Relaxed structures from a DFT study of C on N's site next to P on Si's site in Si2N2O (Cmc21)

They can include metastable forms and reference structures, such as a clean host or a free molecule. Learned potentials proposed many of the starting structures, and made any amorphous part.

A periodic cell (CN63O32PSi63, charge -2), relaxed in DD-r2SCAN (31.1% exact exchange):
160
Lattice="-4.4162 -8.2106 -9.6588 4.4162 8.2106 -9.6588 13.2486 2.7369 0" pbc="T T T"
N 1.916 -0.682 -17.658
N 11.315 2.055 -17.67
N 6.36 2.087 -17.644
O 13.249 3.876 -17.158
O 8.84 1.146 -17.142
Si 1.558 0.823 -16.906
Si 7.278 0.844 -16.89
Si 10.409 0.812 -16.904
Si 11.687 3.544 -16.884
N 10.811 0.638 -15.282
N 1.955 0.673 -15.251
N 2.485 -2.07 -15.247
N 6.901 0.697 -15.227
N 2.461 3.419 -15.25
N 6.393 3.426 -15.23
N 11.333 3.399 -15.24
O 0.017 -1.144 -14.781
O 8.818 -1.131 -14.773
O 4.424 1.642 -14.75
O 8.888 4.349 -14.617
Si 1.557 -0.833 -14.502
Si 7.27 -0.811 -14.484
Si 10.387 -0.818 -14.491
Si 2.854 1.921 -14.504
Si 5.988 1.931 -14.48
Si 7.321 4.65 -14.461
Si 11.688 1.895 -14.421
Si 10.486 4.614 -14.393
N 2.027 -0.695 -12.863
N 11.273 1.953 -12.878
N 2.478 -3.415 -12.827
N 6.376 -3.424 -12.84
N 10.672 -0.752 -12.816
N 6.897 -0.68 -12.822
N 2.496 2.057 -12.836
N 6.323 2.053 -12.81
N 6.877 4.789 -12.814
N 10.912 4.904 -12.782
N 15.185 7.542 -12.843
O 13.292 3.618 -12.52
O 8.805 6.606 -12.364
O -0.029 -4.327 -12.317
O 4.45 -1.64 -12.32
O 8.797 1.111 -12.264
O 4.399 3.885 -12.289
Si -1.6 -4.652 -12.083
Si 1.533 -4.625 -12.073
Si 2.888 -1.927 -12.08
Si 6.01 -1.931 -12.077
Si 1.602 0.777 -12.118
Si 7.258 0.817 -12.056
Si 10.404 0.85 -12.107
Si 2.831 3.56 -12.08
Si 5.962 3.556 -12.061
Si 7.258 6.286 -12.072
Si 10.374 6.357 -12.06
P 12.281 4.551 -11.667
N -1.95 -4.805 -10.413
N 1.912 -4.76 -10.406
N 6.897 -4.806 -10.424
N 6.364 -2.077 -10.41
N 2.537 -2.046 -10.411
N 1.913 0.662 -10.434
N 6.85 0.659 -10.398
N 10.768 0.683 -10.424
N 2.435 3.409 -10.424
N 6.336 3.41 -10.399
C 11.558 3.604 -10.4
N 6.893 6.144 -10.408
N 10.612 6.281 -10.357
N 15.185 8.884 -10.428
N 11.326 8.952 -10.398
O 0 -6.597 -9.883
O 4.422 -3.898 -9.886
O 0.036 -1.287 -9.867
O 8.828 -1.133 -9.884
O 4.385 1.616 -9.9
O 8.826 4.329 -9.868
O 4.415 7.07 -9.918
O 13.205 7.139 -9.856
Si 11.731 1.976 -9.771
Si -1.57 -6.29 -9.66
Si 5.988 -3.572 -9.653
Si 2.863 -3.548 -9.657
Si 1.555 -0.847 -9.666
Si 10.401 -0.791 -9.681
Si 2.813 1.91 -9.673
Si 5.953 1.908 -9.652
Si 7.276 4.64 -9.655
Si 5.976 7.381 -9.661
Si 14.777 7.389 -9.669
Si 16.099 10.117 -9.666
Si 1.558 -6.261 -9.647
Si 7.268 -0.83 -9.648
Si 10.405 4.685 -9.646
Si 11.635 7.434 -9.643
N -1.933 -6.152 -7.996
N 2.484 -3.4 -7.994
N 6.359 -3.426 -7.994
N 1.95 -0.67 -7.999
N 6.894 -0.688 -7.984
N 10.769 -0.677 -8.007
N 2.462 2.057 -8.007
N 6.337 2.052 -7.991
N 11.314 2.07 -8.045
N 6.883 4.796 -7.994
N 15.181 7.526 -8.019
N 11.286 7.569 -7.972
N 10.699 4.833 -7.941
O 4.43 -1.609 -7.471
O 8.829 1.132 -7.487
O 4.404 3.862 -7.48
O 13.242 3.892 -7.452
O 8.805 6.667 -7.47
O 0.004 -4.332 -7.45
Si -1.57 -4.642 -7.252
Si 10.412 0.845 -7.289
Si 11.663 3.572 -7.303
Si 1.573 -4.631 -7.227
Si 2.864 -1.903 -7.238
Si 5.994 -1.936 -7.218
Si 1.548 0.822 -7.245
Si 7.27 0.817 -7.242
Si 2.834 3.556 -7.249
Si 5.969 3.558 -7.244
Si 7.256 6.298 -7.246
Si 10.365 6.328 -7.224
N 2.503 -2.066 -5.571
N 6.37 -2.076 -5.564
N 1.945 0.662 -5.583
N 6.892 0.682 -5.58
N 10.768 0.685 -5.608
N 2.459 3.393 -5.589
N 6.35 3.415 -5.584
N 11.312 3.42 -5.609
N 10.737 6.179 -5.559
O 0.004 -1.144 -5.086
O 4.418 1.602 -5.075
O 8.834 4.326 -5.052
O 8.82 -1.116 -5.042
Si 11.686 1.923 -4.862
Si 1.566 -0.835 -4.832
Si 7.249 -0.82 -4.809
Si 10.386 -0.807 -4.846
Si 2.851 1.907 -4.833
Si 5.978 1.918 -4.827
Si 7.27 4.65 -4.832
Si 10.403 4.652 -4.847
N 1.913 -0.695 -3.163
N 6.853 -0.599 -3.159
N 2.504 2.028 -3.164
N 6.345 2.094 -3.164
N 11.324 2.057 -3.188
O 8.836 1.166 -2.659
O 13.258 3.873 -2.648
Si 1.572 0.812 -2.416
Si 10.398 0.829 -2.43
Si 7.268 0.87 -2.405
Si 11.695 3.551 -2.426
N 1.944 0.669 -0.752

A periodic cell (CN63O32PSi63, charge +1, net moment 1 μB), relaxed in r2SCAN:
160
Lattice="-4.4423 -8.2515 -9.7119 4.4423 8.2515 -9.7119 13.327 2.7505 0" pbc="T T T"
N 11.381 2.07 -17.755
N 1.943 -0.683 -17.744
N 6.37 2.065 -17.749
O 13.331 3.904 -17.259
O 8.878 1.17 -17.248
Si 1.575 0.831 -16.991
Si 7.308 0.831 -16.997
Si 10.443 0.828 -16.992
Si 11.764 3.578 -16.991
N 2.51 -2.065 -15.316
N 1.935 0.687 -15.317
N 6.939 0.681 -15.322
N 10.817 0.684 -15.321
N 2.507 3.439 -15.315
N 6.381 3.433 -15.321
N 11.39 3.431 -15.323
O -0.001 -1.167 -14.831
O 8.874 -1.166 -14.804
O 4.44 1.589 -14.814
O 8.888 4.336 -14.824
Si 1.566 -0.827 -14.568
Si 7.304 -0.827 -14.57
Si 10.447 -0.827 -14.566
Si 2.871 1.923 -14.564
Si 6.01 1.923 -14.566
Si 11.758 1.919 -14.568
Si 7.319 4.666 -14.568
Si 10.456 4.67 -14.567
C 6.417 -3.471 -12.86
N 2.491 -3.434 -12.89
N 1.923 -0.681 -12.891
N 6.94 -0.676 -12.887
N 10.818 -0.68 -12.893
N 2.502 2.071 -12.889
N 6.381 2.069 -12.891
N 11.396 2.068 -12.894
N 6.95 4.817 -12.893
N 10.82 4.818 -12.894
N 15.277 7.579 -12.889
O -0.016 -4.373 -12.397
O 4.42 -1.579 -12.377
O 8.89 1.169 -12.394
O 4.445 3.919 -12.39
O 13.325 3.925 -12.388
O 8.886 6.671 -12.396
Si -1.589 -4.67 -12.135
Si 1.559 -4.677 -12.137
Si 2.845 -1.921 -12.136
Si 5.984 -1.855 -12.086
Si 1.565 0.834 -12.135
Si 7.325 0.844 -12.133
Si 10.459 0.833 -12.14
Si 2.88 3.576 -12.134
Si 6.014 3.581 -12.137
Si 11.758 3.582 -12.141
Si 7.323 6.322 -12.136
Si 10.456 6.33 -12.142
N -1.944 -4.817 -10.459
N 1.933 -4.821 -10.464
N 6.947 -4.843 -10.51
N 2.502 -2.074 -10.46
N 1.94 0.68 -10.462
N 6.957 0.693 -10.458
N 10.821 0.68 -10.466
N 2.508 3.431 -10.46
N 6.378 3.438 -10.462
N 11.389 3.431 -10.467
N 6.952 6.185 -10.462
N 10.819 6.184 -10.467
N 11.391 8.936 -10.467
N 15.264 8.925 -10.454
N 6.362 -2.032 -10.421
O -0.006 -6.671 -9.971
O 4.451 -3.928 -9.988
O 0.002 -1.166 -9.966
O 8.885 -1.168 -9.959
O 4.447 1.583 -9.967
O 8.884 4.335 -9.963
O 4.449 7.094 -9.971
O 13.325 7.087 -9.975
Si -1.569 -6.324 -9.704
Si 1.564 -6.334 -9.712
Si 2.871 -3.587 -9.714
Si 6.001 -3.554 -9.71
Si 1.57 -0.832 -9.709
Si 7.327 -0.806 -9.686
Si 10.455 -0.826 -9.704
Si 2.878 1.915 -9.71
Si 6.012 1.927 -9.707
Si 11.759 1.916 -9.72
Si 7.316 4.669 -9.706
Si 10.454 4.668 -9.719
Si 6.025 7.417 -9.702
Si 11.754 7.422 -9.718
Si 14.891 7.402 -9.701
Si 16.212 10.13 -9.693
N -1.936 -6.18 -8.032
N 2.518 -3.443 -8.038
N 6.398 -3.437 -8.05
N 1.945 -0.689 -8.035
N 6.961 -0.673 -8.017
N 10.817 -0.679 -8.027
N 2.512 2.065 -8.034
N 6.375 2.072 -8.031
N 11.394 2.06 -8.044
N 6.946 4.819 -8.032
N 10.826 4.815 -8.043
N 11.394 7.57 -8.043
N 15.257 7.567 -8.032
O 13.337 3.911 -7.552
O 0.001 -4.329 -7.534
O 4.453 -1.599 -7.542
O 8.884 1.181 -7.515
O 4.436 3.924 -7.534
O 8.887 6.661 -7.54
Si -1.567 -4.666 -7.279
Si 1.57 -4.673 -7.284
Si 2.882 -1.928 -7.287
Si 6.024 -1.919 -7.283
Si 1.578 0.824 -7.289
Si 7.313 0.843 -7.269
Si 10.452 0.836 -7.28
Si 2.87 3.579 -7.28
Si 6.004 3.584 -7.281
Si 11.77 3.574 -7.315
Si 7.319 6.329 -7.279
Si 10.459 6.334 -7.302
N 2.511 -2.07 -5.611
N 6.388 -2.072 -5.611
N 1.926 0.679 -5.608
N 6.934 0.687 -5.6
N 10.82 0.695 -5.592
N 2.492 3.433 -5.607
N 6.362 3.434 -5.605
N 11.401 3.42 -5.638
N 10.822 6.182 -5.623
O 0.004 -1.172 -5.064
O 8.886 -1.149 -5.102
O 4.422 1.586 -5.07
O 8.871 4.314 -5.102
Si 1.584 -0.836 -4.858
Si 7.313 -0.827 -4.855
Si 10.456 -0.829 -4.853
Si 2.85 1.922 -4.854
Si 11.768 1.925 -4.872
Si 7.296 4.67 -4.854
Si 10.445 4.655 -4.929
Si 5.997 1.921 -4.848
N 1.934 -0.687 -3.175
N 6.953 -0.683 -3.179
N 2.433 2.074 -3.182
N 6.382 2.068 -3.179
N 11.406 2.084 -3.139
O 8.889 1.18 -2.679
O 13.259 3.839 -2.637
Si 1.584 0.807 -2.412
Si 7.31 0.831 -2.429
Si 10.435 0.804 -2.403
P 11.757 3.51 -2.39
N 1.924 0.688 -0.744

A periodic cell (CN63O32PSi63, charge -2), relaxed in r2SCAN:
160
Lattice="-4.4423 -8.2515 -9.7119 4.4423 8.2515 -9.7119 13.327 2.7505 0" pbc="T T T"
N 1.92 -0.687 -17.752
N 11.389 2.063 -17.762
N 6.39 2.094 -17.738
O 13.326 3.912 -17.26
O 8.892 1.168 -17.245
Si 1.565 0.828 -16.997
Si 7.323 0.849 -16.982
Si 10.469 0.818 -16.995
Si 11.757 3.563 -16.974
N 10.865 0.644 -15.361
N 2.508 -2.078 -15.328
N 1.959 0.679 -15.332
N 6.95 0.702 -15.307
N 2.484 3.438 -15.33
N 6.42 3.445 -15.311
N 11.407 3.418 -15.318
O 0.017 -1.166 -14.87
O 8.87 -1.156 -14.863
O 4.45 1.63 -14.84
O 8.938 4.353 -14.717
Si 1.564 -0.839 -14.58
Si 7.315 -0.817 -14.563
Si 10.446 -0.825 -14.569
Si 2.872 1.928 -14.582
Si 6.021 1.938 -14.559
Si 11.758 1.902 -14.495
Si 10.543 4.638 -14.473
Si 7.364 4.671 -14.542
N 2.5 -3.435 -12.894
N 6.406 -3.443 -12.906
N 10.725 -0.76 -12.882
N 2.035 -0.7 -12.931
N 6.947 -0.685 -12.889
N 11.355 1.961 -12.939
N 2.519 2.066 -12.903
N 6.353 2.061 -12.878
N 6.928 4.811 -12.882
N 10.955 4.924 -12.85
N 15.267 7.578 -12.909
O 13.371 3.636 -12.593
O -0.029 -4.331 -12.395
O 4.478 -1.629 -12.396
O 4.426 3.923 -12.365
O 8.854 6.666 -12.437
O 8.851 1.138 -12.344
Si 1.613 0.781 -12.182
Si 10.467 0.855 -12.174
Si -1.609 -4.675 -12.149
Si 1.54 -4.646 -12.138
Si 2.908 -1.935 -12.146
Si 6.045 -1.939 -12.142
Si 7.305 0.824 -12.122
Si 2.851 3.58 -12.145
Si 5.997 3.576 -12.127
Si 7.302 6.32 -12.137
Si 10.431 6.39 -12.127
P 12.359 4.579 -11.717
N -1.954 -4.826 -10.467
N 1.915 -4.782 -10.46
N 6.946 -4.827 -10.477
N 2.56 -2.054 -10.466
N 6.394 -2.085 -10.463
N 1.921 0.667 -10.488
N 6.901 0.665 -10.453
N 10.823 0.688 -10.479
N 2.457 3.428 -10.479
N 6.368 3.429 -10.454
C 11.632 3.622 -10.451
N 6.94 6.176 -10.462
N 15.268 8.93 -10.481
N 11.4 8.999 -10.453
N 10.67 6.313 -10.412
O 4.448 -3.935 -9.95
O 4.413 1.608 -9.964
O 4.44 7.088 -9.979
O -0.001 -6.648 -9.946
O 0.036 -1.308 -9.933
O 8.881 -1.157 -9.947
O 8.88 4.333 -9.934
O 13.283 7.159 -9.919
Si 11.802 1.984 -9.823
Si -1.578 -6.323 -9.712
Si 1.565 -6.294 -9.699
Si 2.881 -3.568 -9.709
Si 6.021 -3.591 -9.705
Si 1.562 -0.853 -9.719
Si 7.313 -0.835 -9.701
Si 10.461 -0.797 -9.733
Si 2.834 1.918 -9.724
Si 5.99 1.916 -9.705
Si 7.322 4.662 -9.707
Si 10.467 4.706 -9.699
Si 6.01 7.416 -9.713
Si 14.864 7.425 -9.72
Si 11.706 7.47 -9.696
Si 16.196 10.166 -9.717
N 11.39 2.078 -8.085
N 15.264 7.561 -8.06
N -1.939 -6.184 -8.037
N 2.506 -3.419 -8.035
N 6.388 -3.445 -8.035
N 1.952 -0.676 -8.04
N 6.942 -0.692 -8.026
N 10.825 -0.682 -8.048
N 2.486 2.064 -8.047
N 6.369 2.061 -8.032
N 6.933 4.818 -8.036
N 10.754 4.854 -7.982
N 11.36 7.604 -8.013
O 0.003 -4.337 -7.501
O 4.455 -1.598 -7.522
O 8.882 1.156 -7.537
O 4.431 3.899 -7.531
O 13.321 3.932 -7.501
O 8.857 6.717 -7.52
Si -1.578 -4.664 -7.291
Si 1.579 -4.653 -7.267
Si 2.881 -1.911 -7.277
Si 6.026 -1.942 -7.258
Si 1.556 0.828 -7.284
Si 7.315 0.823 -7.282
Si 10.473 0.851 -7.326
Si 2.854 3.576 -7.288
Si 6.004 3.578 -7.283
Si 11.734 3.592 -7.34
Si 7.302 6.331 -7.285
Si 10.424 6.361 -7.262
N 2.522 -2.074 -5.6
N 6.399 -2.084 -5.594
N 1.948 0.667 -5.611
N 6.942 0.688 -5.607
N 10.823 0.691 -5.634
N 2.483 3.412 -5.617
N 6.38 3.435 -5.611
N 11.386 3.439 -5.636
N 10.793 6.212 -5.586
O 0.002 -1.167 -5.123
O 8.872 -1.141 -5.078
O 4.444 1.592 -5.112
O 8.886 4.33 -5.088
Si 1.572 -0.841 -4.858
Si 10.446 -0.813 -4.871
Si 2.87 1.914 -4.859
Si 6.012 1.926 -4.853
Si 11.756 1.931 -4.887
Si 7.315 4.671 -4.858
Si 10.462 4.674 -4.871
Si 7.294 -0.825 -4.835
N 1.914 -0.701 -3.177
N 6.902 -0.605 -3.174
N 2.527 2.035 -3.179
N 6.374 2.103 -3.179
N 11.399 2.065 -3.201
O 8.889 1.19 -2.681
O 13.337 3.911 -2.671
Si 1.579 0.818 -2.429
Si 10.458 0.835 -2.441
Si 7.312 0.875 -2.418
Si 11.766 3.57 -2.438
N 1.947 0.674 -0.753
